Computed values

Within HSE06//r²SCAN+rVV10, the reaction OH(surface) + 1/2 Cl2(g) → Cl(surface) + 1/2 O2(g) + 1/2 H2(g) on AlN(10-10), with one OH on each top Al and one H on each top N, after replacing 2.2 OH per nm² by Cl (0.93 nm² cell) (remark: not checked against measurements; the starting surface has a lower form) is found to have a mean reaction energy (from zero up to this coverage) of 1.48 eV.
The reaction OH(surface) + HCl(g) → Cl(surface) + H2O(g) on hydroxylated m-HfO2(001) [7.6 bridging OH nm⁻², 0.9 OH nm⁻² → Cl] (1.05 nm² surface cell) was studied in HSE06//r²SCAN+rVV10 (remark: not checked against measurements), where its mean reaction energy (from zero up to this coverage) equals 0.08 eV.
The reaction O(g) → O(surface) on Al(100) + 25.1 O/nm² (adsorbed on the bare surface) (1.27 nm² surface cell) was studied in rev-vdW-DF2//r²SCAN+rVV10 (remark: r2SCAN+rVV10 missed its lab check; a rebuilt layer, which a real surface needn't reach), where its mean reaction energy (from zero up to this coverage) equals -8.10 eV.
Within rev-vdW-DF2//r²SCAN+rVV10, the reaction O(g) → O(surface) on Cu(110) + 8.4 O/nm² (adsorbed on the bare surface) (0.72 nm² surface cell) (remark: r2SCAN+rVV10 missed its lab check; a rebuilt layer, which a real surface needn't reach) is found to have a mean reaction energy (from zero up to this coverage) of -4.95 eV.
Within RPBE//r²SCAN+rVV10, the reaction N(surface) + 3/2 Cl2(g) → 3 Cl(surface) + 1/2 N2(g) on TiN(100), starting from the clean surface, with 5.6 N per nm² each exchanged for 3 Cl (0.71 nm² surface cell) (remark: not checked against measurements; a rebuilt layer, which a real surface needn't reach) is found to have a mean reaction energy (from zero up to this coverage) of -2.99 eV.
Within HSE06//r²SCAN+rVV10, the reaction OH(surface) + HCl(g) → Cl(surface) + H2O(g) on Cl-exchanged OH,H-co-terminated Si(100)-(2×1) (one OH and one H per dimer, every OH on the same side of the row) with 3.4 OH per nm² converted to Cl (1.18 nm² surface cell) (remark: r2SCAN+rVV10 missed its lab check on metals) is found to have a mean reaction energy (from zero up to this coverage) of -0.18 eV and a mean reaction energy (from 2.5 per nm² up to this coverage) of -0.17 eV.
The reaction OH(surface) + HCl(g) → Cl(surface) + H2O(g) on hydroxylated bixbyite Y2O3 (111) slab, 3.1 bridging OH per nm², 2.1 OH per nm² replaced by Cl (1.94 nm² surface cell) was studied in RPBE//r²SCAN+rVV10 (remark: not checked against measurements), where its mean reaction energy (from zero up to this coverage) equals -0.77 eV and its mean reaction energy (from 1.0 per nm² up to this coverage) equals -0.62 eV.
Within RPBE//r²SCAN+rVV10, the reaction Cl(g) → Cl(surface) on Mo(110) + 14.3 Cl/nm² (adsorbed on the bare surface) (0.84 nm² surface cell) (remark: r2SCAN+rVV10 missed its lab check; a rebuilt layer, which a real surface needn't reach) is found to have a mean reaction energy (from zero up to this coverage) of -2.90 eV.
Within HSE06//r²SCAN+rVV10, the reaction O(surface) + Br2(g) → 2 Br(surface) + 1/2 O2(g) on initially bare (10-10) surface of wurtzite ZnO, with 3.0 nm⁻² O each replaced by 2 Br (1.34 nm² surface cell) (remark: not checked against measurements; a rebuilt layer, which a real surface needn't reach) is found to have a mean reaction energy (from zero up to this coverage) of -0.97 eV.
Within rev-vdW-DF2//r²SCAN+rVV10, the reaction O(surface) + F2(g) → 2 F(surface) + 1/2 O2(g) on rearranged form of fluorinated rutile TiO2(110), with terminal F and bridging F, after replacing 0.9 O per nm² by 2 F each (1.15 nm² surface cell) (remark: not checked against measurements; sensitive to the slab's thickness) is found to have a mean reaction energy (from zero up to this coverage) of -3.99 eV.
The reaction F(g) → F(surface) on initially bare Si0.5Ge0.5(100), with buckled dimers (p(2×2)), after adsorbing 16.3 F per nm² (1.23 nm² surface cell) was studied in HSE06//r²SCAN+rVV10 (remark: r2SCAN+rVV10 missed its lab check on metals; a rebuilt layer, which a real surface needn't reach; one random arrangement of the alloy), where its mean reaction energy (from zero up to this coverage) equals -5.01 eV.
The reaction O(surface) + 2 HCl(g) → 2 Cl(surface) + H2O(g) on surface of amorphous Al2O3, initially clean, on which O atoms at an areal density of 0.9 nm⁻² have each been replaced with 2 Cl (1.11 nm² surface cell) was studied in RPBE//r²SCAN+rVV10 (remark: not checked against measurements; a rebuilt layer, which a real surface needn't reach; one patch of a glass that a learned potential made), where its mean reaction energy (from zero up to this coverage) equals -1.72 eV.